Simulation summary

r²SCAN predicts that Ta$_{11}$V$_4$(310) surface (space group P4$_2$/mnm) has a γ$_{surf}$ of 2.84 J/m^2.